Computed values

We ran SevenNet-0 (machine-learned potential) on MgBeZn<sub>4</sub>Se<sub>6</sub> (P3m1, no. 156) (remark: without LO-TO splitting) and found that its highest Γ-point phonon frequency is 494 cm-1. We ran r2SCAN on Ga5Al2Sb7 (I-4m2) and found that its lattice parameter a is 4.354 Å, its lattice constant c is 42.95 Å, its ρ<sub>calc</sub> is 5.119 g cm⁻³ and its avg. NN distance r<sub>NN</sub> is 2.662 Å. When Ge<sub>3</sub>SiC<sub>2</sub> (Cm, no. 8) (at 2.5 GPa) is calculated with HSE06, the density of states within about 0.2 eV of the Fermi energy is 0.032 states/eV per atom. When Rb<sub>2</sub>NbCl<sub>6</sub> (Fm-3m, no. 225) (on the lattice of Rb2NbBr6) is calculated with PET-MAD-S 1.6 (machine-learned potential), the Hill shear modulus is 3.69 GPa, the polycrystalline Young's modulus (Hill) is 8.61 GPa, the elastic modulus C<sub>11</sub> is 8.93 GPa, the elastic modulus C<sub>12</sub> is 1.98 GPa, the elastic modulus C<sub>44</sub> is 3.84 GPa and the Poisson's ratio (Voigt–Reuss–Hill average) is 0.166.